First-principles data

- Ta2Sb2S7 in Imm2: r2SCAN+rVV10 occupation n_5d per Ta atom 3.8, occupation n_5s per Sb atom 1.8, VBM-referenced center of mass of the occupied Sb 5s partial DOS -9.29 eV, occupation n_5p per Sb atom 2.5, occupation n_3p per S atom 4.5, VBM-referenced center of mass of the occupied S 3p partial DOS -3.89 eV
- RbGd(SeO4)2 in #12: r2SCAN meta-GGA occupation n_4p per Se atom 1.4, VBM-referenced center of mass of the occupied Se 4p partial DOS -5.01 eV, occupation n_2p per O atom 4.9, VBM-referenced center of mass of the occupied O 2p partial DOS -1.84 eV
- ScRhPdSb in #216: r2SCAN meta-GGA occupation n_5s per Sb atom 1.5, centre of gravity of the occupied Sb 5s states with respect to the Fermi energy -10.75 eV, occupation n_5p per Sb atom 3.5, centre of gravity of the occupied Sb 5p states with respect to the Fermi energy -4.43 eV
- MgNi3Ga2 in #191: r2SCAN meta-GGA occupation n_3d per Ni atom 8.9, centre of gravity of the occupied Ni 3d states with respect to the Fermi energy -1.98 eV, occupation n_4s per Ga atom 1.3, centre of gravity of the occupied Ga 4s states with respect to the Fermi energy -6.73 eV, occupation n_4p per Ga atom 2.5, centre of gravity of the occupied Ga 4p states with respect to the Fermi energy -3.54 eV
- CaPd4Bi2 in P42/mnm: r2SCAN meta-GGA occupation n_4d per Pd atom 9.4, centre of gravity of the occupied Pd 4d states with respect to the Fermi energy -2.73 eV, occupation n_6s per Bi atom 1.7, centre of gravity of the occupied Bi 6s states with respect to the Fermi energy -11.40 eV, occupation n_6p per Bi atom 3.6, centre of gravity of the occupied Bi 6p states with respect to the Fermi energy -3.29 eV
- Cu2CoGa in #123: r2SCAN meta-GGA occupation n_3d per Cu atom 9.7, centre of gravity of the occupied Cu 3d states with respect to the Fermi energy -3.46 eV, occupation n_3d per Co atom 7.8, centre of gravity of the occupied Co 3d states with respect to the Fermi energy -2.75 eV, occupation n_4s per Ga atom 1.3, centre of gravity of the occupied Ga 4s states with respect to the Fermi energy -7.48 eV
- Mg3Cu4P4 in #71: r2SCAN meta-GGA occupation n_3d per Cu atom 9.7, centre of gravity of the occupied Cu 3d states with respect to the Fermi energy -3.81 eV, occupation n_3p per P atom 4.5, centre of gravity of the occupied P 3p states with respect to the Fermi energy -4.29 eV
- C12H8Cl3NO2S in #2: r2SCAN+rVV10 occupation n_2p per C atom 2.7, VBM-referenced center of mass of the occupied C 2p partial DOS -5.01 eV, occupation n_1s per H atom 0.6, VBM-referenced center of mass of the occupied H 1s partial DOS -6.25 eV, occupation n_2p per O atom 4.8, VBM-referenced center of mass of the occupied O 2p partial DOS -3.95 eV
- Zr2Ti5Ni2Al in #127: r2SCAN meta-GGA occupation n_4d per Zr atom 3.1, centre of gravity of the occupied Zr 4d states with respect to the Fermi energy -1.44 eV, occupation n_3d per Ti atom 2.9, centre of gravity of the occupied Ti 3d states with respect to the Fermi energy -1.59 eV, occupation n_3d per Ni atom 8.7, centre of gravity of the occupied Ni 3d states with respect to the Fermi energy -2.99 eV
- Ag3NbI2F6 in #12: r2SCAN meta-GGA occupation n_2p per F atom 5.5, VBM-referenced center of mass of the occupied F 2p partial DOS -4.78 eV
- Y2ScAlN in #123: r2SCAN meta-GGA occupation n_2p per N atom 4.2, centre of gravity of the occupied N 2p states with respect to the Fermi energy -4.12 eV
- Na2HfTe3O12 in #166: r2SCAN meta-GGA occupation n_2p per O atom 5.0, VBM-referenced center of mass of the occupied O 2p partial DOS -2.21 eV